Calculated properties

bare Ru(0001) surface, band of the up-and-down vibration of H bonded to three Ru (one mode per cell) at the reacting site after the step NH2* → NH* + H* (earlier: NH2 is adsorbed alone), cell area 1.0 nm² / rev-vdW-DF2 (remark: such values missed their lab check in r2SCAN+rVV10; the product may have lower forms) / harmonic wavenumber 1174 cm-1